Na2LaScSeS3 [Pm], (010) biaxial strain, ε = -1%
functional: r²SCAN
strain energy Es: 1.401 meV/atom
mean in-plane stress (negative in compression): -0.968 GPa

Tl2PbBr2I2 [C2/m]
functional: HSE
formation energy: -0.89 eV per atom

CaAg5Mg [I-4m2]
functional: PET-OMAD-S (machine-learned potential)
Hill shear modulus: 27.11 GPa
Hill-averaged Young's modulus: 72.33 GPa
second-order elastic constant C11: 109.3 GPa
second-order elastic constant C12: 62.58 GPa
second-order elastic constant C13: 44.78 GPa
second-order elastic constant C33: 131.4 GPa

W2RuAl [Cmmm]
functional: SOGGA11
average volume per atom: 15.2 Å³/atom

Zn2Cd2SSe2Te [Amm2]
functional: GGA-PBEsol
average volume per atom: 25.6 Å³/atom

Rb2TeBr4 [I4/mmm]
functional: r²SCAN
CBM effective mass: 0.67 mₑ

CaMgHf2O6 [Imm2]
functional: GGA-PBEsol
polycrystalline transverse sound velocity: 3.561 km s⁻¹
θD^el: 514.1 K

MoSn2 [I4/mcm]
functional: GGA-PBEsol
electronic density of states near the Fermi level (within about 0.4 eV): 0.492 states/eV per atom
Hill shear modulus: 83.45 GPa
Hill-averaged Young's modulus: 206.4 GPa
second-order elastic constant C11: 240.9 GPa
second-order elastic constant C12: 61.40 GPa
second-order elastic constant C13: 78.30 GPa

InAlPAs [R3m], (0001) biaxial strain, ε = +3%
functional: PBEsol on HSE06 bands + spin-orbit coupling
remark: doubtful
isotropically averaged hole mobility (T = 300 K): 150.4 cm2/V·s
hole mobility perpendicular to the strained plane at 300 K: 323.1 cm2/V·s

Ta2V2CN [Pm]
functional: GGA-PBEsol
electronic density of states near the Fermi level (within about 0.2 eV): 0.498 states/eV per atom
Hill shear modulus: 138.4 GPa
Hill-averaged Young's modulus: 352.2 GPa
direction-averaged Drude plasma frequency: 4.322 eV
ρ0λ averaged over transport directions: 11.41 10⁻¹⁶ Ω m²
Poisson's ratio (Voigt–Reuss–Hill average): 0.272

PbCO2Cl [C2/m]
functional: r²SCAN
lowest optical phonon frequency at Γ (imaginary shown as negative): 34.04 cm⁻¹
average high-frequency dielectric constant: 4.229
direction-averaged n(0): 2.057

SnGe5Se5Te [P3m1]
functional: PET-OMat-S (machine-learned potential)
remark: without LO-TO splitting
highest-frequency Γ mode without LO–TO splitting: 203 cm⁻¹

Ca3Sb2S4Te2 [R-3m], (0001) biaxial strain, ε = -1.5%
functional: r2SCAN+D3(BJ)
remark: without LO-TO splitting
highest-frequency Γ mode without LO–TO splitting: 329 cm⁻¹

GdCuMnGe2 [I-4m2]
functional: r²SCAN
lowest optical phonon frequency at Γ (imaginary shown as negative): 91.37 cm⁻¹

TiMo4Al3 [I4/mmm]
functional: r2SCAN-L
electronic density of states near the Fermi level (within about 0.2 eV): 0.592 states/eV per atom

Y2Na2S2TeSe [Amm2]
functional: GGA-PBEsol
speed of sound (longitudinal, polycrystalline): 4.823 km s⁻¹
polycrystalline transverse sound velocity: 2.770 km s⁻¹
θD^el: 315.5 K